Calculated properties

With HSE06, we obtain for the europium gadolinium vanadium oxide Eu3GdV4O16 [C222, No. 21] a calculated electronic band gap of 3.46 eV.

Calculations on CrP2O6 [C2/c, No. 15] with r2SCAN+U shifted to the HSE06 gap yield a long-wavelength limit of the optical refractive index n∞ of 1.55, an optical dielectric constant of 2.41, a refractive index n (λ = 589 nm) of 1.57, a long-wavelength refractive-index anisotropy of 0.049, a birefringence (λ = 589 nm) of 0.050 and an Abbe's number of 58.

Calculations on C13H14O3S2 [P21] with r2SCAN+rVV10 shifted to the HSE06 gap yield a direct absorption edge (α = 1 μm⁻¹) of 4.48 eV, a calculated absorption onset relative to the band gap of 0.19 eV, a direct absorption edge (α = 10 μm⁻¹) of 5.15 eV, a direct absorption coefficient at 589 nm of 0.00 per μm and a theoretical maximum power conversion efficiency of a 0.5 μm thick solar cell from direct absorption of 0.0 %.

With r2SCAN, we obtain for LiPrHf2N4 [Cmcm] a minimum Li–N interatomic distance of 1.89 Å, a minimum Hf–N interatomic distance of 2.15 Å and a minimum Pr–N interatomic distance of 2.46 Å.

Calculations on the magnesium aluminum boride MgAlB4 [Immm, No. 71] with r2SCAN yield a ρ × λ (worst axis) of 13.5 ×10⁻¹⁶ Ω m².

With HSE06, we obtain for the potassium molybdenum oxide KMo5O13 [P21, No. 4] a calculated smallest valence-to-conduction band separation at the same k-point of 0.74 eV.

Calculations on Ge2VO6 [C2/c, No. 15] with r2SCAN+U yield an effective electron mass in the b direction of 7.0 m0, an effective mass of electrons at an angle of 4° to the crystallographic a axis of 7.8 m0 and a me* at 4° from the ab-plane normal of 20 m0.

With HSE06, we obtain for Zn2(BO3)Br [R-3c] a calculated electronic band gap of 4.77 eV.